Simulation summary

Task: estimate the r2SCAN+rVV10 result for InSbTe3 (Pnma).
Answer: shear modulus 10 GPa and Young's modulus 27 GPa